DFT results

r2SCAN gives orthorhombic TiIr2Ga2 in Pmmn a heat of formation of -0.69 eV per atom.
r2SCAN gives trigonal PuAm2O6 in P-3m1 a heat of formation of -3.26 eV per atom.
r2SCAN predicts that orthorhombic Ba2CaF6 in Immm has a heat of formation of -4.16 eV per atom.
r2SCAN predicts that monoclinic Sr(OH)I (strontium hydroxide iodide) in C2/m has a heat of formation of -2.04 eV per atom.
r2SCAN gives tetragonal CaNbGe in P4/nmm a heat of formation of -0.55 eV per atom.
r2SCAN predicts that rhombohedral Li2DyNpO6 in R-3 has a heat of formation of -2.88 eV per atom.
r2SCAN gives trigonal ZnAlB in P3m1 a heat of formation of 0.04 eV per atom.
r2SCAN gives tetragonal dimanganese boride a heat of formation of -0.27 eV per atom. Experimentally, Mn2B (I4/mcm) has a formation enthalpy of -91.6 kJ/mol (tetragonal, 298 K).
r2SCAN predicts that PbErCuSe3 in Pnma has a heat of formation of -1.19 eV per atom.
r²SCAN+rVV10 gives orthorhombic RbPtNpS3 in Cmcm a heat of formation of -1.37 eV per atom.
r2SCAN predicts that Y4CuAl3 in P4/mmm has a heat of formation of -0.38 eV per atom.
r²SCAN+rVV10 gives rhombohedral CsLiIn2Cl8 in R-3 a heat of formation of -1.71 eV per atom.